Computed values

With r2SCAN+rVV10, we obtain for a rearranged form of amorphous InGaZnO4 with OH, after replacing 3.4 OH per nm² by Br (1.16 nm² cell) (remark: a rebuilt layer, which a real surface needn't reach; from a provisional projection; one patch of a glass that a learned potential made) a mean Br-Ga ICOHP (added Br bonded to 1 Ga) of -6.78 eV and a mean Br-Ga bond order ICOBI (added Br bonded to 1 Ga) of 0.94.